First-principles data

r2SCAN+rVV10, for the best-conducting or the mean polarisation predicts that Y4TeS2 [R-3m] (remark: above a zero of ε1 at 2.75 eV that is too damped to count) has an energy of the lowest plasmon for the best-conducting or the mean polarisation of 16.07 eV.
r2SCAN, for the best-conducting or the mean polarisation gives FeCo6 [C2/m] (remark: above a zero of ε1 at 2.07 eV that is too damped to count) an energy of the lowest plasmon for the best-conducting or the mean polarisation of 15.39 eV.
r2SCAN, for the best-conducting or the mean polarisation predicts that La2MoN3 [Immm] has an energy of the lowest plasmon for the best-conducting or the mean polarisation of 1.11 eV.
PBEsol, for the best-conducting or the mean polarisation gives NbVInC [P-3m1] (wavelength: 633, thickness: 10) (remark: above a zero of ε1 at 0.80 eV that is too damped to count) an energy of the lowest plasmon for the best-conducting or the mean polarisation of 16.89 eV.
r2SCAN, for the best-conducting or the mean polarisation predicts that cubic strontium nickelate (remark: above a zero of ε1 at 2.94 eV that is too damped to count) has an energy of the lowest plasmon for the best-conducting or the mean polarisation of 5.30 eV.
r2SCAN+rVV10, for the best-conducting or the mean polarisation gives YFe2Si2 [I4/mmm] (remark: above a zero of ε1 at 1.89 eV that is too damped to count) an energy of the lowest plasmon for the best-conducting or the mean polarisation of 16.89 eV.
r2SCAN+rVV10, for the best-conducting or the mean polarisation predicts that NaCd3 [Fm-3m] has an energy of the lowest plasmon for the best-conducting or the mean polarisation of 8.26 eV.
r2SCAN, for the best-conducting or the mean polarisation gives Ta2NbMoTe8 [Imm2] (remark: above a zero of ε1 at 0.76 eV that is too damped to count) an energy of the lowest plasmon for the best-conducting or the mean polarisation of 18.97 eV.
r2SCAN, for the best-conducting or the mean polarisation predicts that Sr5Ti5O13 [P-1] (remark: above a zero of ε1 at 1.27 eV that is too damped to count) has an energy of the lowest plasmon for the best-conducting or the mean polarisation of 13.07 eV.
r2SCAN+rVV10, for the best-conducting or the mean polarisation gives Y3Te4 [C2/m] an energy of the lowest plasmon for the best-conducting or the mean polarisation of 1.13 eV.
r2SCAN, for the best-conducting or the mean polarisation gives HfTaC [Pnma] (remark: above a zero of ε1 at 1.12 eV that is too damped to count) an energy of the lowest plasmon for the best-conducting or the mean polarisation of 21.36 eV.
r2SCAN, for the best-conducting or the mean polarisation gives Sc11Ga10 [I4/mmm] (remark: above a zero of ε1 at 0.63 eV that is too damped to count) an energy of the lowest plasmon for the best-conducting or the mean polarisation of 14.21 eV.